DFT results

Task: estimate the r²SCAN result for Al2InN3 (space group Cmc21, no. 36) (ε_biax = -1% in the (001) plane).
Answer: hole mass (harmonic mean over directions) 0.683 m_e, energy relative to the unstrained cell 3.262 meV/atom and mean in-plane stress, positive in tension -4.208 GPa

Q: What does GGA-PBEsol give for ordered Sn0.25Ge0.75O2 (space group R-3, no. 148) (remark: doubtful)?
A: The hole mass (harmonic mean over directions) is 2.683 m_e.

Task: estimate the rev-vdW-DF2 result for β-ZrNI (under biaxial strain of -1.5% in the (0001) plane, other dimensions fixed).
Answer: hole mass (harmonic mean over directions) 0.570 m_e, energy relative to the unstrained cell 6.766 meV/atom and mean in-plane stress, positive in tension -3.533 GPa

Task: estimate the r2SCAN+D3(BJ) result for a sheet of Ga4SeS3 (+1.6% uniaxial strain in its plane, at right angles to a shortest lattice vector, other dimensions held) (remark: doubtful).
Answer: hole mass (harmonic mean over directions) 2.475 m_e

Q: What does revPBE+D3(BJ) give for Rb2Te (space group P63/mmc, no. 194)?
A: The hole mass (harmonic mean over directions) is 0.523 m_e.

Q: What does r²SCAN give for a sheet of ordered InSe0.75S0.25 (remark: doubtful)?
A: The hole mass (harmonic mean over directions) is 3.950 m_e.

Q: What does GGA-PBE give for AlYO3 (space group R3m, no. 160) (remark: doubtful)?
A: The hole mass (harmonic mean over directions) is 1.720 m_e.

Q: What does BLYP give for Al2GaInN4 (space group P3m1, no. 156)?
A: The hole mass (harmonic mean over directions) is 0.703 m_e.

Q: What does rSCAN give for monoclinic SrC2 (under uniaxial strain of -1% in the [001] direction) (remark: doubtful)?
A: The hole mass (harmonic mean over directions) is 3.041 m_e.

Q: What does PBE+D3(BJ) give for Al6P2As3Sb (space group Cm)?
A: The hole mass (harmonic mean over directions) is 0.292 m_e.

Task: estimate the r²SCAN result for Sn2ZnMgO6 (space group R3, no. 146) (cell parameters taken from MgZnGe2O6).
Answer: hole mass (harmonic mean over directions) 1.835 m_e

Task: estimate the mBJ result for MgSnO2 (space group P4mm, no. 99).
Answer: hole mass (harmonic mean over directions) 1.944 m_e

Q: What does GGA-PBEsol give for Cd4SSeTe2 (space group P-42m)?
A: The hole mass (harmonic mean over directions) is 0.134 m_e.

Q: What does GGA-PBEsol give for NbYO4 (space group P-4m2, no. 115)?
A: The hole mass (harmonic mean over directions) is 1.366 m_e.

Q: What does LDA give for ordered Ga0.5Al0.5N (space group P3m1, no. 156) (ε_biax = +1.5% in the (11-20) plane)?
A: The hole mass (harmonic mean over directions) is 0.597 m_e, the energy relative to the unstrained cell is 6.253 meV/atom and the mean in-plane stress, positive in tension is 6.167 GPa.

Task: estimate the GGA-PBE result for Pb3HgSeTe3 (space group R3m) (remark: doubtful).
Answer: hole mass (harmonic mean over directions) 0.461 m_e